At the r²SCAN+rVV10 with HSE06 band edges level, the Fm-3m YN(100)/Pnma NdScO3(101) heterointerface (remark: 4f levels left out) shows a band offset VBM(film) − VBM(substrate) of 1.73 eV and a band offset CBM(film) − CBM(substrate) of -3.32 eV.
According to r²SCAN+rVV10 with HSE06 band edges, the F-43m CdS(110)/Pnma K2SO4(010) heterointerface has a band offset VBM(film) − VBM(substrate) of 1.88 eV and a band offset CBM(film) − CBM(substrate) of -3.59 eV.
At the r²SCAN+rVV10 with HSE06 band edges level, the Fm-3m GeTe(110)/Pnma YAlO3(100) heterointerface shows a band offset VBM(film) − VBM(substrate) of 4.37 eV and a band offset CBM(film) − CBM(substrate) of -2.70 eV.
At the r²SCAN+rVV10 with HSE06 band edges level, the Fm-3m ZrO2(111)/P63/mmc GaS(0001) heterointerface, coincidence cell 2 shows a band offset VBM(film) − VBM(substrate) of -1.85 eV and a band offset CBM(film) − CBM(substrate) of 0.870 eV.
At the r²SCAN+rVV10 with HSE06 band edges level, the Immm Rb2PtS2(001)/R-3c Al2O3(11-23) heterointerface, coincidence cell 2 shows a band offset VBM(film) − VBM(substrate) of 2.07 eV and a band offset CBM(film) − CBM(substrate) of -3.72 eV.
At the r²SCAN+rVV10 with HSE06 band edges level, the Pnma Ba3GeO(010)/I4/mmm Sr4As2O(001) heterointerface shows a band offset VBM(film) − VBM(substrate) of 1.17 eV and a band offset CBM(film) − CBM(substrate) of 0.00689 eV.
According to r²SCAN+rVV10 with HSE06 band edges, the P63/mmc MoS2(0001)/Pmc21 AlGaN2(100) [wurtzite (11-20)] heterointerface has a band offset VBM(film) − VBM(substrate) of 1.19 eV and a band offset CBM(film) − CBM(substrate) of -1.75 eV.
At the r²SCAN+rVV10 with HSE06 band edges level, P213 OsSi(100) on Pnma SrY2O4(001) shows a band offset VBM(film) − VBM(substrate) of 2.77 eV and a band offset CBM(film) − CBM(substrate) of -1.74 eV.
At the r²SCAN+rVV10 with HSE06 band edges level, the Fm-3m PrN(100)/F-43m InP(100) heterointerface (remark: 4f levels left out) shows a band offset VBM(film) − VBM(substrate) of 0.0538 eV and a band offset CBM(film) − CBM(substrate) of -0.910 eV.
At the r²SCAN+rVV10 with HSE06 band edges level, the Pnnm PtO2(110)/F-43m ZnTe(100) heterointerface, coincidence cell 2 shows a band offset VBM(film) − VBM(substrate) of -0.230 eV and a band offset CBM(film) − CBM(substrate) of -0.150 eV.
According to r²SCAN+rVV10 with HSE06 band edges, the I-42d CaGeN2(101)/Fm-3m Rb2Te(111) heterointerface has a band offset VBM(film) − VBM(substrate) of 0.189 eV and a band offset CBM(film) − CBM(substrate) of 1.68 eV.
According to r²SCAN+rVV10 with HSE06 band edges, the Cmcm CsCuO(110)/P63/mmc WSe2(0001) heterointerface has a band offset VBM(film) − VBM(substrate) of 0.782 eV and a band offset CBM(film) − CBM(substrate) of 1.55 eV.
According to r²SCAN+rVV10 with HSE06 band edges, the Pna21 ZnSiN2(100)/Pn-3m Cu2O(111) heterointerface has a band offset VBM(film) − VBM(substrate) of -1.27 eV and a band offset CBM(film) − CBM(substrate) of 1.65 eV.
At the r²SCAN+rVV10 with HSE06 band edges level, the I-43d Sc4C3(110)/P4/nmm LaOF(100) heterointerface shows a band offset VBM(film) − VBM(substrate) of 3.98 eV and a band offset CBM(film) − CBM(substrate) of -1.44 eV.
According to r²SCAN+rVV10 with HSE06 band edges, the P42/mnm MgF2(110)/R3c Ag3AsSe3(11-20) heterointerface has a band offset VBM(film) − VBM(substrate) of -6.53 eV and a band offset CBM(film) − CBM(substrate) of 1.76 eV.
According to r²SCAN+rVV10 with HSE06 band edges, P21/c Ca3WO6(10-1) on Fm-3m SrF2(110) has a band offset VBM(film) − VBM(substrate) of 2.37 eV and a band offset CBM(film) − CBM(substrate) of -2.09 eV.